Simulation summary

* MnFe2Pt2Ni5 [C2/m]: HSEsol density of states within about 0.4 eV of the Fermi level 0.283 states/eV per atom, spin polarisation near the Fermi level -33.03 %, largest spin moment on one atom 3.913 μB
* Ca2PtGe3 [P6/mmm], Ga substituting for Ge, 1 in 12: EV93 density of states within about 0.4 eV of the Fermi level 0.311 states/eV per atom
* In2AuYb [No. 63]: r2SCAN (remark: doubtful: two programs disagree under PBEsol) energy of formation -0.63 eV/atom
* Sn4AgMg5 [No. 123]: PET-OMAD-S (machine-learned potential) elastic constant C44 10.47 GPa, Poisson's ratio (Hill average) 0.390, longitudinal speed of sound in a polycrystal 3.509 km/s, transverse speed of sound in a polycrystal 1.488 km/s, elastic Debye temperature 178.8 K